compound	symmetry	system	method	density of states N(E) averaged over approximately EF ± 0.4 eV [states/eV per atom]
Y2Sc2O	P4/mmm	neutral Sc-on-Y antisite, 30-atom cell	TM	1.165